YCl3 (C2/m, no. 12)
functional: r2SCAN+D3(BJ)
remark: doubtful
electron band mass: 1.22 m0

ordered SnS1.5Se0.5 (Pm, no. 6)
functional: LDA
remark: doubtful
electron band mass: 0.32 m0

GeBiSbTe4 (R3m, no. 160)
functional: LDA
electron band mass: 0.11 m0

ordered Mg0.25Cd0.5Zn0.25O (Amm2, no. 38)
functional: r2SCAN+rVV10
electron band mass: 0.20 m0

Ga5P2As3 (Imm2)
functional: LDA
electron band mass: 0.05 m0

KTlTiF6 (P3m1, no. 156)
functional: AM05
remark: doubtful
electron band mass: 8.10 m0

ordered TlInI0.75Cl0.25Br (I4mm, no. 107)
functional: LDA
remark: doubtful
electron band mass: 0.27 m0

ordered Hf0.75Zr0.25S1.25Se0.75 (Pm, no. 6), free-standing 2D crystal, 2 layers
functional: r2SCAN+D3(BJ)
electron band mass: 0.40 m0

TiGeSi2O8 (C2, no. 5)
functional: PBEsol
remark: doubtful
electron band mass: 4.41 m0

SrZrO2 (R3m, no. 160)
functional: r²SCAN
electron band mass: 1.02 m0

MgZnCdO3 (Cm, no. 8)
functional: mBJ
electron band mass: 0.37 m0

HfSnPt2S8 (C2/m)
functional: PBE+D3(BJ)
remark: doubtful
electron band mass: 0.39 m0

ordered Hf0.5Zr0.25Ti0.25S2 (P2/m, no. 10), free-standing 2D crystal, 1 layer
functional: r2SCAN+D3(BJ)
electron band mass: 0.59 m0

ordered AlP0.75As0.25 (R3m, no. 160)
functional: r²SCAN
electron band mass: 0.32 m0

Sn7ZnO8 (Cm, no. 8), free-standing 2D crystal, 1 layer
functional: PBE+D3(BJ)
remark: doubtful
electron band mass: 2.22 m0

Sn3O4 (P42/mbc, no. 135)
functional: optB86b-vdW
electron band mass: 0.31 m0

ordered Mg0.2Cd0.8S0.8Te0.2 (I-4m2, no. 119)
functional: WC
electron band mass: 0.11 m0

ordered Hf0.25Zr0.75Se1.75S0.25 (C2, no. 5)
functional: r²SCAN
electron band mass: 0.23 m0

ordered Mg0.25Cd0.5Zn0.25Se (I-4, no. 82)
functional: PBEsol
electron band mass: 0.10 m0

YSc2InGa2N6 (Cm, no. 8)
functional: r²SCAN
electron band mass: 0.47 m0

LiBaF3 (Pm-3m)
functional: PW91
electron band mass: 0.59 m0

In2GaAsP2 (Cc, no. 9)
functional: r²SCAN
electron band mass: 0.07 m0

In8AlGa3P12 (P1, no. 1)
functional: PBEsol
electron band mass: 0.08 m0

ordered Hf0.5Zr0.375Ti0.125S2 (P-3m1, no. 164)
functional: r2SCAN+D3(BJ)
electron band mass: 0.71 m0

HfSn5C6 (P31m, no. 157)
functional: PBE
electron band mass: 0.21 m0

Y2AsPO8 (I-4m2, no. 119)
functional: PBE
electron band mass: 0.67 m0

ordered In0.5Al0.5ScO3 (R3, no. 146)
functional: PBE
electron band mass: 0.48 m0

MgGeSi2O6 (R3, no. 146), free-standing 2D crystal, 1 layer
functional: LDA
electron band mass: 1.12 m0

Lu4ScGaAl2O12 (R3, no. 146)
functional: PBEsol
electron band mass: 0.43 m0

CdI2-type PtO2, free-standing 2D crystal, 1 layer
functional: PBE+D3(BJ)
electron band mass: 1.52 m0

Ti2PtNiGe2 (R3m)
functional: LDA
electron band mass: 2.50 m0

TiSiC2 (P3m1)
functional: PBE
remark: doubtful
electron band mass: 0.68 m0